Computed values

Formula, Space group, Theory, Result
Co5Si, Cmmm, HSE06 hybrid DFT, N(E) within ~0.2 eV of EF 0.288 states/eV per atom; spin polarization ratio near the Fermi energy -9.46 %; largest local magnetic moment (spin contribution) 1.877 μB
AuAg₂In, P4/mmm, DFT-LDA, N(E) within ~0.2 eV of EF 0.273 states/eV per atom; mean Fermi velocity ⟨vF⟩ 12.36 10⁵ m/s